With r2SCAN ΔSCF on r2SCAN+rVV10 geometries, we obtain for a surface Hf atom (bonded to 4 O, and to 3 F of the adsorbate; 0.8 Å below the adsorbate-free surface's top heavy atom) beside reacted MoF6 (split into F4Mo (on Hf and O) and 2 × F (on Hf)) on bare monoclinic-phase HfO$_2$ (001) substrate (coverage 0.95 per nm²) (remark: its lab check passed, but had no case like this; the surface is metastable, as it has a lower form; its calibration, in a metal, may not carry over; other products may be lower; less sure for a transition metal in a compound) a Hf 4f7/2 BE (vs. E$_{vac}$ of the adsorbate-free surface, one-point calibration to experiment) of 22.42 eV.